Computed values

Compound & Space group & System & Functional & Result & lab value \\
\hline
L12 Ni3Co & - & (001)-plane biaxial strain: +2.4%, cell clamped out of plane & SOGGA & lowest optical-branch frequency at the BZ center (negative for an imaginary mode) 188.3 cm^-1 & - \\
h-TiAl2 & - & +2.25% shear, axes [100] and [001] & EAM (force field) & lowest optical-branch frequency at the BZ center (negative for an imaginary mode) 201.3 cm^-1 & - \\
Li2Se & Fdd2 & - & DFT-r2SCAN & lowest optical-branch frequency at the BZ center (negative for an imaginary mode) 46.96 cm^-1; average electronic part of the relative permittivity 4.357; n_∞ (orientational average) 2.087 & - \\
AcZn2VN4 & I-42m & +2% [001] uniaxial strain, lateral dimensions fixed & DFT-r2SCAN & lowest optical-branch frequency at the BZ center (negative for an imaginary mode) 128.0 cm^-1; average electronic part of the relative permittivity 8.054; n_∞ (orientational average) 2.838 & - \\
rutile MgF2 & - & initial structure: rutile & DFT-r2SCAN & lowest optical-branch frequency at the BZ center (negative for an imaginary mode) 84.53 cm^-1; mean κ_lat (T = 300 K) 23.51 W/m·K; lattice thermal conductivity perpendicular to the c axis at 300 K 19.56 W/m·K; κ_L,c(300 K) 31.41 W/m·K; average lattice thermal conductivity of the isotopically pure crystal at 300 K 23.89 W/m·K & thermal conductivity 0.151 W/(cm K) (293 K), thermal conductivity 21 W/(m K) (single crystal, in the basal plane), thermal conductivity 21 W/(m K) (rutile, single crystal, along c, 300 K) \\
Li5AgCu4 & Cmmm & - & DFT-r2SCAN & lowest optical-branch frequency at the BZ center (negative for an imaginary mode) 56.78 cm^-1 & - \\
Ca2Zr3O8 & C2/m & - & SevenNet-0 (machine-learned potential) & lowest optical-branch frequency at the BZ center (negative for an imaginary mode) 100.8 cm^-1 & - \\
YSc2GaN4 & Cmmm & (001)-plane biaxial strain: -2.4%, cell clamped out of plane & PET-OMat-S (machine-learned potential) & lowest optical-branch frequency at the BZ center (negative for an imaginary mode) 95.88 cm^-1 & - \\
Sn2C9Si & P3m1 & - & PET-MAD-S 1.6 (machine-learned potential) & lowest optical-branch frequency at the BZ center (negative for an imaginary mode) -128.6 cm^-1 & - \\
N & P63/mmc & uniaxial strain ε = +1.5% along [11-20] & DFT (LDA) & lowest optical-branch frequency at the BZ center (negative for an imaginary mode) -64.56 cm^-1 & - \\
Pd3Cu & Pm-3m & - & DFT-PBEsol & lowest optical-branch frequency at the BZ center (negative for an imaginary mode) 154.9 cm^-1; electron-phonon coupling strength λ 0.265; electron MFP at 300 K 17.21 nm & - \\
HfNbSe4 & P2/m & - & HSE06+D3(BJ) & lowest optical-branch frequency at the BZ center (negative for an imaginary mode) 91.08 cm^-1 & - \\
Ti & P6/mmm & uniaxial strain ε = -1.5% along [0001] & GFN1-xTB (tight binding) & lowest optical-branch frequency at the BZ center (negative for an imaginary mode) -54.20 cm^-1 & - \\
Co2C & Pnnm & uniaxial strain ε = -1.2% along [100] & DFT-r2SCAN & lowest optical-branch frequency at the BZ center (negative for an imaginary mode) 139.6 cm^-1 & - \\
Cu2CdSiSTe2Se & Cm & +1.2% shear strain between [100] and [010] & DFT-HSE06 & lowest optical-branch frequency at the BZ center (negative for an imaginary mode) 45.49 cm^-1 & - \\
MnNi7 & Fm-3m & - & DFT-PBEsol & lowest optical-branch frequency at the BZ center (negative for an imaginary mode) 146.0 cm^-1 & - \\